Simulation summary

Crystal, Symmetry, Functional, E_surf [J/m^2]
Na2Ca(CO3)2(211) slab, #81, r²SCAN, 0.50